Calculated properties

1. wz-GaN:Zn,Hf with 8.33% Zn and 8.33% Hf as percentages of all cation sites, fully relaxed Ga40Zn4Hf4N48 supercell, one special quasi-random structure: r2SCAN+rVV10 V/N_cation 23.30 Å^3, c/a 1.612, mean internal coordinate u 0.3798